Calculated properties

Mg2CdHgSeTe3 in Pm
functional: AM05
theoretical E$_{gap}$: 0.99 eV